With r2SCAN-L, we obtain for Ag substituting for Al in B2 NiAl in Pm-3m (1 in 16) a substitutional energy of 1.88 eV.
Calculations on MnCo$_4$Ga$_3$ in R$\bar{3}$m, #166 with DFT-PBEsol yield a cell parameter a of 4.003 Å and a unit-cell edge length c of 19.65 Å.
Calculations on BaMg$_2$PtAu (100) in I4mm, #107 (d$_{slab}$ = 6.6 Å) with DFT-HSE06 (remark: doubtful: it includes the strain energy of another functional's geometry) yield a surface energy γ of 0.78 J/m2.
With DFT-PBEsol, we obtain for ordered CdSe$_{0.25}$S$_{0.75}$ in P$\bar{4}$3m, #215 a mass per unit volume of 5.060 g/cm3, a ⟨d$_{NN}$⟩ of 2.544 Å, a cell parameter a of 5.897 Å, a mean S–neighbor distance (4 nearest neighbors) of 2.533 Å and a mean Se–neighbor distance (4 nearest neighbors) of 2.615 Å.